{"formula": "CaCdSi₂N₄", "sg": "I4̄", "case": "on the lattice of CaZnSi2N4", "xc": "r²SCAN", "remark": "without LO-TO splitting", "highest-frequency Γ mode without LO–TO splitting [1/cm]": 994}
{"formula": "LaGa2Al2", "sg": "I4/mmm", "xc": "r²SCAN", "ρ(300 K) [uOhm cm]": 21}